* bare monoclinic HfO2(-111), reaction H2S → SH* + H* (dissociative adsorption), 1.31 nm² cell: r2SCAN+rVV10 change in the cell's outward dipole with the products adsorbed, from the surface before the step -0.29 e Å